{"compound": "rutile-type TiO2", "system": "(110) film clamped to the lattice of RuO2, space group Cmm2, the ideal rutile cell's axes a ≤ b, single domain at 0 K and fixed strain", "method": "LDA", "remark": "the same calculation in r2SCAN+rVV10 missed its lab check; the cell is polar, so this may be a frozen ferroelectric's response; undoped rutile TiO2 comes out much too soft", "isotropic average of the static dielectric tensor": 119, "static k value in the film thickness direction": 159, "εa(0)": 126, "b-axis static dielectric constant": 126, "c-axis static dielectric constant": 104}
{"compound": "C2H3⁻ formation by dissociative electron capture in gaseous TeH(vinyl) with loss of neutral TeH", "method": "CCSD(T)//ωB97X-D3(BJ)", "remark": "not checked against measurements", "thermochemical onset at 0 K [eV]": 1.89}
{"compound": "baddeleyite (ZrO2)", "system": "oxygen-site nitrogen (N_O), charge +2, spin 1/2, on the O site with 3 Zr at a mean 2.09 Å, about C1 symmetry, nucleus: Zr with 7 O at 2.07 to 2.30 Å, 3.13 Å from the atom with the most spin", "method": "PBEsol on HSE06 geometries", "CQ(⁹¹Zr) [MHz]": -43.6, "spin-up minus spin-down electron count in the atom's Voronoi cell [electrons]": 0.009}
{"compound": "low-density non-crystalline InGaZnO4 (mass density 5.53 g/cm³)", "system": "O atom (bonded to 2 In and 1 Zn; 2.47 Å from the defect) at an O vacancy holding one H (charge -1; as H on metal; the missing O was bonded to 3 In and 1 Zn; nearest metals In at 1.7 Å, Zn at 2.0 Å, In at 2.5 Å, In at 2.7 Å and In at 2.8 Å)", "method": "HSE06 on r2SCAN geometries", "remark": "such values missed their lab check; a learned potential made the glass; it may ionize in a larger cell; metals trap two of the electrons, and in HSE06 such forms are almost never as stable as charge +1", "electric quadrupole coupling constant C_Q of the O-17 nucleus [MHz]": 4.29}
{"compound": "decomposition of adsorbed CNH to adsorbed NH and adsorbed atomic carbon on Si-terminated CoSi2(111)", "method": "optB88-vdW//rev-vdW-DF2", "remark": "the same calculation in rev-vdW-DF2 missed its lab check; the surface itself rearranges", "activation barrier relative to the adsorbed reactant [eV]": 1.55}
{"compound": "2L BN (parallel stacking, Ab Bc → Ab Ca sliding)", "system": "under -1% biaxial strain, stacking listed bottom to top, anions in uppercase", "method": "HSE06-D3(BJ) on r2SCAN+rVV10 geometries", "remark": "not checked against measurements", "change in the potential step ΔV = V(vacuum above) − V(vacuum below) [mV]": -207.5, "half the magnitude of the change in 2D out-of-plane polarization on switching [pC/m]": 0.918}
{"compound": "CaPt5", "space_group": "P6/mmm", "method": "r2SCAN with spin–orbit coupling", "remark": "not checked against measurements", "Sharvin conductance per unit area through the (0001) plane [×10¹⁵ S/m²]": 0.581, "Sharvin conductance per unit area through the (10-10) plane [×10¹⁵ S/m²]": 0.445, "Sharvin conductance per unit area through the (11-20) plane [×10¹⁵ S/m²]": 0.453, "Sharvin conductance per unit area through the (10-11) plane [×10¹⁵ S/m²]": 0.584, "⟨G/A⟩ in the ballistic limit, averaged over all plane normals [×10¹⁵ S/m²]": 0.536}
{"compound": "fluorinated α-Al2O3(0001) with 15.3×10¹⁴ F/cm²", "system": "ligand transfer F* + NbCl5 → Cl* + NbFCl4, which hands Cl to a top Al atom (originally bonded to 3 O and 3 F), 1.37 nm² surface cell", "method": "ωB97M-V//r2SCAN+rVV10", "remark": "r2SCAN+rVV10 missed its lab check on barriers; a surface atom is also pulled from its site; the product has a lower form; the products lie above the transition state; the saddle covers only part of the step", "maximum energy climb along the path through desorption, from any state to a later one [eV]": 2.88}
{"compound": "N-for-O substitution in amorphous In-Zn oxide with 5 In to every 1 Zn", "system": "O site originally coordinated by three In atoms at 2.09, 2.14 and 2.19 Å", "method": "r2SCAN", "remark": "a learned potential made the glass; not checked against measurements, and a related check on crystals missed; one site in one model", "(+1/-1) transition level above the valence band [eV]": 1.07}
{"compound": "gas-phase dissociative ionization e⁻ + SiH3(Me-amd) → SiH3⁺ + Me-amd + 2 e⁻", "system": "Me-amd: N,N'-dimethylacetamidinato", "method": "ωB97M-V//ωB97X-D3(BJ)", "remark": "not checked against measurements", "thermochemical onset at 0 K [eV]": 11.92}
{"compound": "uncovered TiN(100) surface", "system": "reaction SiH(NMe2)3 → SiH(NMe2)2* + NMe2* (dissociative adsorption), 1.16 nm² surface cell", "method": "r2SCAN+rVV10", "remark": "its electronic state is in doubt", "TS bond length of the Si–N bond that is cleaved [Å]": 2.61, "lower-bound estimate of the transition structure's imaginary frequency [1/cm]": 90}
{"compound": "wurtzite GaN", "system": "defect pair of a missing nitrogen atom and gallium-site magnesium (V_N–Mg_Ga), charge +1, spin 1/2, about Cs symmetry, nucleus: Mg with 3 N at 1.99 to 2.01 Å, part of the defect, 3.44 Å from the atom with the most spin", "method": "PBEsol on HSE06 geometries", "remark": "this charge is never the stable one; the isotropic part lacks core polarization", "isotropic hyperfine constant a(²⁵Mg) [MHz]": -5.12, "axial component b of the ²⁵Mg hyperfine tensor (A∥ = A_iso + 2b) [MHz]": -1.26}
{"compound": "a-SiCN:H with 39 at.% H (modeled as Si36N22C28H54)", "system": "reaction Si-N + H2 → Si-H + H-N of one molecule with one Si-N bond, single site selected for low ETS, d(Si–N) = 1.79 Å, attacked Si bonded to 1 N + 3 C, leaving N to 3 Si, ∠Si–N–Si = 106° and 115° from this bond", "method": "r2SCAN+rVV10", "remark": "the glass is a bond-switching model", "zero-point vibrational energy correction for the pre-reactive complex with respect to the separated molecule and glass [eV]": 0.02, "ZPVE contribution to the reaction energy ΔEr (w.r.t. the gas-phase reactant and guest-free glass) [eV]": 0.26}
{"compound": "amorphous SiO2 with 4.1 OH/nm²", "system": "MoOF4 adsorbed on a full inhibitor layer of (dimethylamino)trimethylsilane (bound by SiMe3(NMe2) + H* → SiC3H9* + C2H7N; 2.8 per nm²), less one molecule per cell,, 1.45 nm² supercell", "method": "r2SCAN+rVV10", "remark": "not checked against measurements; one patch of a glass that a learned potential made; the slab has a lower form", "adsorption energy for molecular (undissociated) adsorption, negative if favorable [eV]": -0.84}
{"compound": "a-In2O3", "system": "O atom (bonded to 3 In; 2.65 Å from the defect) at interstitial H (charge -1; as H on metal; nearest metals In at 1.9 Å, In at 2.0 Å, In at 2.9 Å, In at 3.1 Å and In at 3.1 Å)", "method": "r2SCAN", "remark": "not checked against measurements; a learned potential made the glass; usually not the lowest form at this charge; without the cell's charged background, about 0.2 eV higher per unit of positive charge; with the core hole its sign may differ", "initial-state ΔBE(O 1s) vs. the O mean in the defect-free film [eV]": 0.33, "O 1s binding energy shift without final-state effects, relative to the same atom in the absence of the defect [eV]": 0.28}
{"compound": "beta-Si3N4", "system": "defect pair of nitrogen-site oxygen and silicon-site carbon (O_N–C_Si), charge 0, spin 1/2, on the N site with 3 Si at a mean 1.73 Å, about Cs symmetry, nucleus: N with 1 C at 1.46 Å and 2 Si at 1.76 to 1.78 Å, 1.46 Å from the atom with the most spin, mean of 2 alike", "method": "r2SCAN on HSE06 geometries", "remark": "in a test radical the isotropic part was over 25% off the all-electron value", "¹⁴N Fermi contact hyperfine constant [MHz]": 8.87, "b(¹⁴N) in A∥ = a + 2b [MHz]": 2.56}